Simulation summary

At the BEEF-vdW level, Ca2CoO3 (No. 71) shows a density of states N(E) averaged over approximately E_F ± 0.4 eV of 0.453 states/eV per atom, a DOS spin polarization near E_F of -74.91 % and a maximum spin magnetic moment on a single atom of 0.918 μB.
At the hybrid DFT (HSE06) level, Au substituting for Ag (6-fold site) in Ag5Se4 (I4/m) (1 in 15) shows a density of states N(E) averaged over approximately E_F ± 0.4 eV of 0.340 states/eV per atom.
According to LAK, Zr2MoGe2 (No. 127) has a density of states N(E) averaged over approximately E_F ± 0.4 eV of 0.328 states/eV per atom.
According to DFT (r2SCAN), BaLaAu2Zn2 (No. 164) has a density of states N(E) averaged over approximately E_F ± 0.4 eV of 0.686 states/eV per atom.
According to MS1, a neutral Bi-on-Hf antisite (BiHf) in Hf6PtBi (No. 200) (simulation box of 32 atoms) has a density of states N(E) averaged over approximately E_F ± 0.4 eV of 0.821 states/eV per atom.
According to SG4, a neutral Ta-on-Mo antisite (next to 3 Mo, 2 Ta and 3 W) in Ta4W3Mo4 (C2/m) (44-atom cell) has a density of states N(E) averaged over approximately E_F ± 0.4 eV of 0.572 states/eV per atom.
According to DFT (r2SCAN), a neutral vacant Mn site (VMn) (site 2 of 2) in Mn2Fe2Co2GaAl (No. 115) (simulation box of 32 atoms) (remark: doubtful: it relaxed to a cell whose proportions differ from the given one's by over 8%) has a density of states N(E) averaged over approximately E_F ± 0.4 eV of 0.597 states/eV per atom, a DOS spin polarization near E_F of -29.40 %, a net spin magnetization integrated over the cell of 53.85 μB and a maximum spin magnetic moment on a single atom of 3.476 μB.
At the BEEF-vdW level, HfZr3Ni2Ge2Si2 (No. 8) shows a density of states N(E) averaged over approximately E_F ± 0.4 eV of 0.535 states/eV per atom.
At the TM level, a neutral O vacancy in Y4O (Pm-3m) (35-atom cell) shows a density of states N(E) averaged over approximately E_F ± 0.4 eV of 1.209 states/eV per atom.
According to DFT (LDA), a W atom occupying a Mo lattice site (WMo) (site 1 of 2) in Mo2Ir3Co3 (No. 187) (1 in every 6 substituted) has a density of states N(E) averaged over approximately E_F ± 0.4 eV of 0.894 states/eV per atom, a DOS spin polarization near E_F of 1.67 %, a net spin magnetization integrated over the cell of 3.169 μB and a maximum spin magnetic moment on a single atom of 0.391 μB.
At the HSE12s level, a neutral C interstitial defect (C_i) in NbW3Al2N6 (No. 1) (simulation box of 36 atoms) shows a density of states N(E) averaged over approximately E_F ± 0.4 eV of 0.166 states/eV per atom.
According to DFT-PBEsol, a Li atom occupying an Ag lattice site (LiAg) in La2NiAgZn (No. 11) (12.5% Li-doped) has a density of states N(E) averaged over approximately E_F ± 0.4 eV of 0.794 states/eV per atom.
According to DFT (r2SCAN), a neutral C interstitial defect (C_i) in MoCo2Al (No. 123) (simulation box of 32 atoms) has a density of states N(E) averaged over approximately E_F ± 0.4 eV of 0.605 states/eV per atom.
According to DFT (r2SCAN), a neutral Ti-on-Zn antisite in Sc2TiZnN (P4/mmm) (30-atom cell) has a density of states N(E) averaged over approximately E_F ± 0.4 eV of 0.658 states/eV per atom.
At the HSE06+D3(BJ) level, a neutral Sb-on-Se antisite (SbSe) in Sb6S2Se2Te5 (No. 2) (simulation box of 30 atoms) shows a density of states N(E) averaged over approximately E_F ± 0.4 eV of 0.251 states/eV per atom.
At the hybrid DFT (HSE06) level, a neutral vacant In site (VIn) in Ca3InNSb2 (No. 71) (simulation box of 35 atoms) shows a density of states N(E) averaged over approximately E_F ± 0.4 eV of 0.436 states/eV per atom.
According to r2SCAN+rVV10, GeBiTe3 (No. 2) has a density of states N(E) averaged over approximately E_F ± 0.4 eV of 0.454 states/eV per atom.
At the hybrid DFT (HSE06) level, Y3Pt2Ni (No. 11) shows a density of states N(E) averaged over approximately E_F ± 0.4 eV of 0.515 states/eV per atom.
At the DFT (LDA) level, a Mg atom occupying a Si lattice site (MgSi) in orthorhombic PtSi (No. 62) (1 in every 16 substituted) shows a density of states N(E) averaged over approximately E_F ± 0.4 eV of 0.231 states/eV per atom.
At the optPBE-vdW level, CaY2AlO (No. 123) shows a density of states N(E) averaged over approximately E_F ± 0.4 eV of 0.448 states/eV per atom.
At the DFT (r2SCAN) level, a Hf atom occupying a Pu lattice site (HfPu) in PuH3 (No. 164) (1 in every 12 substituted) shows a density of states N(E) averaged over approximately E_F ± 0.4 eV of 0.320 states/eV per atom, a DOS spin polarization near E_F of -8.15 %, a net spin magnetization integrated over the cell of 4.673 μB and a maximum spin magnetic moment on a single atom of 4.957 μB.
At the DFT (r2SCAN) level, Rb substituting for Ba (12-fold site) in Ba2CaAu (R3m) (25% Rb) shows a density of states N(E) averaged over approximately E_F ± 0.4 eV of 0.915 states/eV per atom.
According to hybrid DFT (HSE06), Sb substituting for Te in CuGa2Te4 (P-42m) (1 in 16) has a density of states N(E) averaged over approximately E_F ± 0.4 eV of 0.311 states/eV per atom.
According to mBEEF, Pt4SSe2Te5 (No. 156) has a density of states N(E) averaged over approximately E_F ± 0.4 eV of 0.337 states/eV per atom.